Computed values

Within r2SCAN, a Ga atom (bonded to 4 O; 2.88 Å from the defect) at an O vacancy holding one H (charge -1; as H on metal; the missing O was bonded to 3 Ga; nearest metals Ga at 1.6 Å, In at 2.2 Å, Ga at 2.3 Å, Ga at 2.9 Å and Ga at 3.4 Å) in a-InGaO (In:Ga = 1:2) (remark: not checked against measurements; a learned potential made the glass; metals trap two of the electrons, and in HSE06 such forms are almost never as stable as charge +1; without the cell's charged background, about 0.2 eV higher per unit of positive charge; with the core hole its sign may differ) is found to have an initial-state Ga 1s binding-energy shift (relative to its element's mean in the defect-free film) of 0.00 eV and an initial-state Ga 1s binding-energy shift (relative to the same atom without the defect) of -0.01 eV.
A Ga atom (with a share of the trapped electrons; neighbours O at 1.88, 1.89 and 1.96 Å; nearest metal Ga at 2.41 Å; 2.7 Å from the defect) at interstitial H (charge -1; as a hydroxyl; nearest metals Ga at 2.3 Å, Ga at 2.5 Å, Ga at 2.6 Å, Ga at 2.7 Å and Ga at 2.7 Å) in a-InGaO (In:Ga = 1:5) was studied in r2SCAN (remark: not checked against measurements; a learned potential made the glass; metals trap two of the electrons, and in HSE06 such forms are almost never as stable as charge +1; includes a lasting rearrangement of the glass; without the cell's charged background, about 0.2 eV higher per unit of positive charge; with the core hole its sign may differ), where its initial-state Ga 1s binding-energy shift (relative to its element's mean in the defect-free film) equals -0.39 eV and its initial-state Ga 1s binding-energy shift (relative to the same atom without the defect) equals -0.40 eV.
Within r2SCAN, a Ga atom (with a share of the trapped electrons; neighbours O at 1.85, 2.00 and 2.00 Å; nearest metal Ga at 2.47 Å; 1.76 Å from the defect) at an O vacancy with one H 3.5 Å away (charge -1; as H on metal; the missing O was bonded to 2 Ga and 1 Zn; the metals nearest to the vacant site are Ga at 1.3 Å, Ga at 1.8 Å, Zn at 2.1 Å, Ga at 3.2 Å and Ga at 3.5 Å) in a-GaZnO (Ga:Zn = 2:1) (remark: not checked against measurements; a learned potential made the glass; metals trap two of the electrons; without the cell's charged background, about 0.2 eV higher per unit of positive charge; with the core hole its sign may differ) is found to have an initial-state Ga 1s binding-energy shift (relative to its element's mean in the defect-free film) of -0.01 eV and an initial-state Ga 1s binding-energy shift (relative to the same atom without the defect) of -0.32 eV.